Simulation summary

* bare (111) face of copper, reaction [C2H3O2]* + HfCp2Me2 → Me* + [C2H3O2]Hf(C5H5)2Me* (HfCp2Me2 = bis(cyclopentadienyl)dimethylhafnium) at a full inhibitor layer of acetic acid (bound by AcOH → C2H3O2* + ½ H2; 6.7 per nm²), less one molecule per cell,, 1.48 nm² surface unit cell, gas-phase pressure of 10 Pa: transition-state theory on r²SCAN+rVV10 (remark: not checked against measurements; from a constrained structure, not a true saddle; the product can fall back, so it assumes a further step that takes 1 s; with estimated vibrations) log10 of the net rate per site in s⁻¹, ignoring competing reactions (150 °C) -1.4, log10 of the net rate per site in s⁻¹, ignoring competing reactions (250 °C) -1.5, log10 of the net rate per site in s⁻¹, ignoring competing reactions (350 °C) -2.7
* bare (110) face of tungsten, reaction C2H5S* + H2O → C2H6S + OH* at a full inhibitor layer of diethyl sulfide (bound by Et2S → C2H5S* + C2H5*; 2.7 per nm²), 1.48 nm² surface unit cell, gas-phase pressure of 10 Pa: transition-state theory on rev-vdW-DF2//r²SCAN+rVV10 (remark: r2SCAN+rVV10 missed its lab check on layers' densities and losses; the reference surface relaxed to a lower form) Arrhenius activation energy of the reaction from the adsorbed state (250 °C) 0.53 eV, log10 of the rate constant of the reaction from the adsorbed state in s⁻¹ (250 °C) 5.5, log10 of the reverse rate constant in s⁻¹ (250 °C) 11.3, Arrhenius activation energy of desorption of the gaseous product (250 °C) 1.43 eV, log10 of the rate constant of desorption of the gaseous product in s⁻¹ (250 °C) 4.6, log10 of the reaction probability per collision (250 °C) -14.5
* amorphous SiO₂ with 4.1 OH/nm², HfCl4 adsorbed on a full inhibitor layer of (dimethylamino)dimethyl(3,3,3-trifluoropropyl)silane (bound by SiMe2(C2H4CF3)(NMe2) + H* → SiC5H10F3* + C2H7N; 2.1 per nm²), simulation cell cross-section 1.45 nm²: optB88-vdW//r²SCAN+rVV10 (remark: not checked against measurements; one patch of a glass that a learned potential made; the slab has a lower form) molecular adsorption energy (negative if bound) -0.74 eV
* clean TiN(100), reaction CH3S* + H2 → MeSH + H* at a full inhibitor layer of methanethiol (bound by MeSH → CH3S* + ½ H2; 6.2 per nm²), simulation cell cross-section 1.78 nm²: r²SCAN+rVV10 H-S distance at the transition state (a bond that the reaction forms) 1.58 Å, H-H distance at the transition state (a bond that the reaction breaks) 1.15 Å, S-Ti distance at the transition state (a bond that the reaction breaks, shorter of two) 2.59 Å, S-Ti distance at the transition state (a bond that the reaction breaks, longer of two) 3.54 Å, lower bound on the transition state's imaginary frequency 985 cm-1, zero-point correction to the transition-state energy (relative to the separated reactants) 0.04 eV
* amorphous WO3 with 4.1 OH per nm² (a model of tungsten's native oxide), carrying the product of O-H* + Ru(dmbd)(CO)3 → O-Ru(CO)3(dmbd·H)*, reaction Ru(CO)3(dmbd·H)* + H2 → Ru(CO)2(dmbd·H)(H2)* + CO, 1.46 nm² surface unit cell, gas-phase pressure of 10 Pa: transition-state theory on r²SCAN+rVV10 (remark: not checked against measurements; one patch of a glass that a learned potential made; the ligand could probably leave far faster unaided; the saddle may be that of another motion; with estimated vibrations) Arrhenius activation energy of the reaction from the adsorbed state (250 °C) 1.42 eV, log10 of the prefactor of the reaction from the adsorbed state in s⁻¹ (250 °C) 14.5, log10 of the rate constant of the reaction from the adsorbed state in s⁻¹ (250 °C) 0.8, log10 of the reverse rate constant in s⁻¹ (250 °C) 8.8, log10 of the reaction probability per collision (250 °C) -12.2
* β-Si3N4(0001) with 6.0 OH and 6.0 NH per nm², carrying the product of O-H* + Ru(EtCp)(dmpd) → O-Ru(EtCp)* + Hdmpd, H2 adsorbed, simulation cell cross-section 1.50 nm²: transition-state theory on optB88-vdW//r²SCAN+rVV10 (remark: not checked against measurements; includes a rearrangement of the surface; the reference surface relaxed to a lower form; the slab has a lower form) Arrhenius activation energy of molecular desorption (250 °C) 0.44 eV, log10 of the rate constant of molecular desorption in s⁻¹ (150 °C) 10.0, log10 of the rate constant of molecular desorption in s⁻¹ (250 °C) 11.1, log10 of the rate constant of molecular desorption in s⁻¹ (350 °C) 11.7, log10 of the rate constant of molecular desorption in s⁻¹ (450 °C) 12.2
* amorphous HfO₂ with 6.7 OH/nm², reaction Hf(NMe2)4 → HfC8H24N4(H)* (in which the surface's O-H bond parts, with what it took from the surface in brackets; Hf(NMe2)4 = tetrakis(dimethylamido)hafnium) at a full inhibitor layer of butanoic acid (bound by nPrCOOH + OH* → C4H7O2* + H2O; 5.0 per nm²), less one molecule per cell,, 1.19 nm² surface unit cell, gas-phase pressure of 10 Pa: transition-state theory on optB88-vdW//r²SCAN+rVV10 (remark: not checked against measurements; one patch of a glass that a learned potential made; with estimated vibrations) log10 of the rate constant of the reaction from the adsorbed state in s⁻¹ (250 °C) -0.1
* amorphous Al2O3 with 7.2 OH per nm², reaction O-H* + Ru(EtCp)(NC4H4) → O-Ru(NC4H4)* + EtCpH (Ru(EtCp)(NC4H4) = (ethylcyclopentadienyl)(pyrrolyl)ruthenium), 1.11 nm² cell, gas at 10 Pa: transition-state theory on optB88-vdW//r²SCAN+rVV10 (remark: r2SCAN+rVV10 missed its lab check on sticking probabilities; a lower path may exist; one patch of a glass that a learned potential made; the slab has a lower form) log10 of the rate constant of the reaction from the adsorbed state in s⁻¹ (250 °C) -11.9
* Si(100)-(2×1), with one NH2 and one H on each dimer, and every NH2 on the same side of the row, reaction N-H* + HfCl4 → N-HfCl3* + HCl at a full inhibitor layer of butanethiol (bound by BuSH + NH2* → C4H9S* + NH3; 3.4 per nm²), less one molecule per cell,, 1.18 nm² cell, gas at 10 Pa: transition-state theory on ωB97M-V//r²SCAN+rVV10 (remark: not checked against measurements; from a constrained structure, not a true saddle; with estimated vibrations) Arrhenius activation energy of the reaction from the adsorbed state (250 °C) 1.63 eV, log10 of the rate constant of the reaction from the adsorbed state in s⁻¹ (250 °C) -1.4, log10 of the reverse rate constant in s⁻¹ (250 °C) 10.5, log10 of the reaction probability per collision (250 °C) -4.5
* bare (0001) face of ruthenium, reaction C8H18O3P* + H2O → OctPO3H2 + OH* at a full inhibitor layer of octylphosphonic acid (bound by OctPO3H2 → PC8H18O3* + ½ H2; 5.7 per nm²), simulation cell cross-section 1.57 nm²: RPBE//r²SCAN+rVV10 (remark: r2SCAN+rVV10 missed its lab check on layers' densities and losses; other bonds change too; the gaseous product is hardly bound there) reaction energy (from the separated reactants to the adsorbed products) 2.16 eV
* amorphous MoO3 with 4.1 OH per nm² (a model of molybdenum's native oxide), carrying the product of O-H* + Ru(EtCp)(dmpd) → O-Ru(EtCp)* + Hdmpd, H2 adsorbed, simulation cell cross-section 1.46 nm²: rev-vdW-DF2//r²SCAN+rVV10 (remark: not checked against measurements; one patch of a glass that a learned potential made; the precursor's own reaction is doubtful) molecular adsorption energy (negative if bound) -0.10 eV
* wurtzite CoO(0001) with 5.7 bridging OH per nm² (a model of cobalt's native oxide), carrying the product of RuCp2 → C10H9Ru* + H* (by C-H scission, and then H2O leaves to the gas, taking the surface's OH with it), H2 adsorbed, simulation cell cross-section 1.40 nm²: r²SCAN+rVV10 (remark: not checked against measurements; the precursor's own reaction is doubtful) molecular adsorption energy (negative if bound) -0.12 eV